orthorhombic BaSO4 [Cmcm] was studied in r²SCAN, where its nearest neighbours (S–O) equals 1.48 Å and its nearest neighbours (Ba–O) equals 2.71 Å.

Within r²SCAN, monoclinic Cd3Se2O6Cl2 [C2/m] is found to have a nearest neighbours (Se–O) of 1.69 Å, a nearest neighbours (Cd–O) of 2.24 Å and a nearest neighbours (Cd–Cl) of 2.62 Å.

monoclinic Co2Ag4F9 [C2/c] was studied in r²SCAN+U, where its nearest neighbours (Co–F) equals 1.95 Å and its nearest neighbours (Ag–F) equals 2.30 Å.

monoclinic C10H2F6 [P2_1/c] was studied in r²SCAN+rVV10, where its nearest neighbours (C–H) equals 1.08 Å, its nearest neighbours (C–F) equals 1.33 Å and its nearest neighbours (C–C) equals 1.36 Å.

Within r²SCAN, CoNi2AuAl4 [R-3m] is found to have a nearest neighbours (Ni–Al) of 2.41 Å, a nearest neighbours (Co–Al) of 2.43 Å and a nearest neighbours (Au–Al) of 2.60 Å.

Within r²SCAN+rVV10, triclinic RuKCl4 [P-1] is found to have a nearest neighbours (Ru–Cl) of 2.34 Å and a nearest neighbours (K–Cl) of 3.10 Å.

Within r²SCAN, Y6Rh5Ir [Cmmm] is found to have a nearest neighbours (Y–Ir) of 2.95 Å and a nearest neighbours (Y–Rh) of 2.95 Å.

Within r²SCAN, hexagonal Rh3Ni2Y [P6/mmm] is found to have a nearest neighbours (Ni–Rh) of 2.49 Å and a nearest neighbours (Y–Ni) of 2.98 Å.

Within r²SCAN, tetragonal Al2ScSi [I4/mmm] is found to have a nearest neighbours (Al–Al) of 2.72 Å and a nearest neighbours (Sc–Si) of 2.72 Å.

tetragonal NiTlTeO6 [P4_2nm] was studied in r²SCAN+U, where its nearest neighbours (Te–O) equals 1.91 Å, its nearest neighbours (Ni–O) equals 1.95 Å and its nearest neighbours (Tl–O) equals 2.18 Å.

Within r²SCAN+U, Na2Ni7O14 [P-1] is found to have a nearest neighbours (Ni–O) of 1.84 Å and a nearest neighbours (Na–O) of 2.39 Å.

monoclinic ordered Ta0.5Nb0.5As2 [Cm] was studied in r²SCAN, where its nearest neighbours (As–As) equals 2.44 Å, its nearest neighbours (Ta–As) equals 2.66 Å and its nearest neighbours (Nb–As) equals 2.67 Å.

Within r²SCAN+rVV10, rhombohedral PaRb8O6 [R-3] is found to have a nearest neighbours (Pa–O) of 2.23 Å and a nearest neighbours (Rb–O) of 2.64 Å.

Within r²SCAN, orthorhombic Y3Se2S [Immm] is found to have a nearest neighbours (Y–S) of 2.72 Å and a nearest neighbours (Y–Se) of 2.84 Å.

orthorhombic GaOsThY [Amm2] was studied in r²SCAN, where its nearest neighbours (Os–Ga) equals 2.66 Å, its nearest neighbours (Th–Os) equals 2.91 Å and its nearest neighbours (Y–Ga) equals 2.98 Å.

triclinic C28H28MnN6O12 [P-1] was studied in r²SCAN+rVV10, where its nearest neighbours (Mn–O) equals 2.15 Å.

Within r²SCAN, monoclinic Ga2IrLa2 [C2/m] is found to have a nearest neighbours (Ir–Ga) of 2.56 Å and a nearest neighbours (La–Ir) of 3.05 Å.

Within r²SCAN, tetragonal CoNbTi4 [P4/mmm] is found to have a nearest neighbours (Ti–Co) of 2.58 Å, a nearest neighbours (Ti–Ti) of 2.82 Å and a nearest neighbours (Ti–Nb) of 2.96 Å.

Within r²SCAN+rVV10, monoclinic PtCaH2F8 [C2/m] is found to have a nearest neighbours (H–F) of 1.00 Å, a nearest neighbours (Pt–F) of 1.94 Å and a nearest neighbours (Ca–F) of 2.27 Å.

Within r²SCAN+rVV10, rhombohedral PtCs4As2 [R-3m] is found to have a nearest neighbours (Pt–As) of 2.35 Å, a nearest neighbours (Cs–As) of 3.64 Å and a nearest neighbours (Cs–Pt) of 3.65 Å.

monoclinic Fe2MgO4 [C2/m] was studied in r²SCAN+U, where its nearest neighbours (Fe–O) equals 1.92 Å and its nearest neighbours (Mg–O) equals 2.06 Å.

Within r²SCAN+rVV10, trigonal Au2GdKSb2 [P-3m1] is found to have a nearest neighbours (Au–Sb) of 2.70 Å, a nearest neighbours (Gd–Au) of 3.14 Å and a nearest neighbours (K–Sb) of 3.59 Å.

K3Na3GeI8 [R-3m] was studied in r²SCAN+rVV10, where its nearest neighbours (Ge–I) equals 3.05 Å, its nearest neighbours (Na–I) equals 3.20 Å and its nearest neighbours (K–I) equals 3.45 Å.

cubic Ga2Nb3N [P4_132] was studied in r²SCAN, where its nearest neighbours (Nb–N) equals 2.19 Å and its nearest neighbours (Ga–Ga) equals 2.60 Å.

Mg3Si6As8 [P4332] was studied in r²SCAN, where its nearest neighbours (Si–Si) equals 2.31 Å, its nearest neighbours (Si–As) equals 2.34 Å and its nearest neighbours (Mg–As) equals 2.59 Å.

Within r²SCAN+rVV10, monoclinic GaLiBr4 [P2_1/c] is found to have a nearest neighbours (Ga–Br) of 2.32 Å and a nearest neighbours (Li–Br) of 2.62 Å.

monoclinic RhYLa2O6 [P2_1/c] was studied in r²SCAN, where its nearest neighbours (Rh–O) equals 2.06 Å, its nearest neighbours (Y–O) equals 2.21 Å and its nearest neighbours (La–O) equals 2.40 Å.

cubic Cr4CdCuSe8 [F-43m] was studied in r²SCAN, where its nearest neighbours (Cu–Se) equals 2.44 Å, its nearest neighbours (Cr–Se) equals 2.53 Å and its nearest neighbours (Cd–Se) equals 2.56 Å.

Within r²SCAN, monoclinic Pt6Ni2Ge [C2/m] is found to have a nearest neighbours (Pt–Ge) of 2.51 Å and a nearest neighbours (Ni–Pt) of 2.59 Å.

tetragonal Sr2RbCs2Cl7 [I4/mmm] was studied in r²SCAN+rVV10, where its nearest neighbours (Sr–Cl) equals 2.80 Å, its nearest neighbours (Cs–Cl) equals 3.36 Å and its nearest neighbours (Rb–Cl) equals 3.86 Å.

orthorhombic ScYSi2 [Amm2] was studied in r²SCAN, where its nearest neighbours (Si–Si) equals 2.46 Å, its nearest neighbours (Sc–Si) equals 2.86 Å and its nearest neighbours (Y–Si) equals 2.87 Å.

LaScRuSi2 [I-4m2] was studied in r²SCAN, where its nearest neighbours (Si–Si) equals 2.46 Å, its nearest neighbours (Ru–Si) equals 2.62 Å, its nearest neighbours (Sc–Si) equals 2.62 Å and its nearest neighbours (La–Si) equals 3.18 Å.